Calculations on Rh8Cu (No. 139) with HSE (remark: doubtful: it includes the strain energy of another functional's geometry) yield a ΔE_f of 0.07 eV per atom.
Calculations on the (11-20) face of YMnC2 (No. 194) (8.4 Å thick film) with GGA-PBEsol (remark: doubtful) yield a vacuum work function of 3.02 eV.
Calculations on Ti2Co3NiSi2Ge2 (No. 5) with LDA (remark: doubtful: it includes the strain energy of another functional's geometry) yield a ΔE_f of -0.54 eV per atom.
Calculations on neutral germanium on the silicon site (site 6 of 8) in ordered Sn0.1Ge0.1Si0.8 (No. 1) (30-site supercell, all Δμ = 0 relative to the elemental phases) with TM (remark: doubtful: it includes the strain energy of another functional's geometry) yield a defect formation energy of 0.00 eV.
Calculations on arsenic incorporated on the carbon sublattice in aluminum tetraoxycarbide (Al4CO4) (No. 36) (substituted fraction x = 1/6) with HSE yield a calculated largest eigenvalue gap in the neighborhood of the Fermi level of 4.708 eV and a calculated energy gap between occupied and unoccupied states of 0.000 eV.
Calculations on the (1 1 0) face of TaWCr2 (No. 225) (8.6 Å thick film) with r²SCAN yield a surface energy γ of 3.29 J m-2.
Calculations on the (1 0 0) face of CuClI (No. 2) (12.0 Å thick film) with r²SCAN yield an electronic DOS in a window of about ±0.2 eV centered on the Fermi energy of 0.924 states/eV per atom.
With PET-OMat-S (machine-learned potential), we obtain for a neutral Ba vacancy (9-fold site) in Ba3Ru2O7 (I4/mmm) (24-atom cell, from the pure elements) a defect formation energy of 4.86 eV.
Calculations on cadmium incorporated on the tin sublattice in Ta3Sn (No. 223) (12.5% Cd substitution) with r²SCAN yield an electronic DOS in a window of about ±0.4 eV centered on the Fermi energy of 0.982 states/eV per atom.
With r²SCAN, we obtain for ordered MgTe0.5Se0.5 (No. 123) a strong-absorption edge at α = 10 × 10⁴ cm⁻¹ of 3.469 eV, a reflectivity R(λ = 589 nm) of 22.73 %, a 589 nm refractive index of 2.822, an extinction coefficient at 589 nm of 0.012, a 193 nm refractive index of 2.355 and an extinction coefficient at 193 nm of 2.379.
With GGA-PBEsol, we obtain for bismuth incorporated on the cadmium sublattice in ordered CdSnP0.5Sb1.5 (No. 5) (8.33% Bi substitution) a calculated energy gap between occupied and unoccupied states of 0.000 eV.
Calculations on gadolinium incorporated on the calcium sublattice in Ca2Ru2O7 (No. 141) (substituted fraction x = 1/8) with HSE yield an electronic DOS in a window of about ±0.4 eV centered on the Fermi energy of 0.087 states/eV per atom, a DOS spin polarization near E_F of -83.55 % and a highest spin moment of any atom of 6.894 Bohr magnetons.
Calculations on V5RhSi2 (No. 115) with LDA yield an electronic DOS in a window of about ±0.4 eV centered on the Fermi energy of 0.688 states/eV per atom.
With BEEF-vdW, we obtain for the (0 0 1) face of Mg5In6Al (No. 71) (6.8 Å thick film) an electronic DOS in a window of about ±0.2 eV centered on the Fermi energy of 0.587 states/eV per atom.
With rev-vdW-DF2, we obtain for the (100) surface of D022 NbAl3 (I4/mmm) (9.6 Å film) (remark: doubtful: it includes the strain energy of another functional's geometry) a surface energy γ of 2.20 J m-2.
With GGA-PBEsol, we obtain for the (11-20) surface of BaReF6 (R-3m) (7.5 Å film) a highest spin moment of any atom of 1.654 Bohr magnetons.